Simulation summary

The reaction O-H* + HfCp2Cl2 → O-Hf(C5H5)2Cl* + HCl (HfCp2Cl2 = dichlorobis(cyclopentadienyl)hafnium) at a full inhibitor layer of acetic acid (bound by AcOH + OH* → C2H3O2* + H2O; 3.4 per nm²) on amorphous SiO2 with 4.1 OH/nm² (supercell area of 1.45 nm²) was studied in r2SCAN+rVV10 (remark: not checked against measurements; a spectator ligand has slipped on or left its metal; an unconfirmed saddle; one patch of a glass that a learned potential made; the slab has a lower form), where its transition-state level, with the zero of energy at the separated reactants equals 1.81 eV, its energy barrier with respect to the adsorbed state equals 2.75 eV and its change in transition-state energy on inhibition, inhibited minus uninhibited, most favourable site on each surface equals 2.26 eV.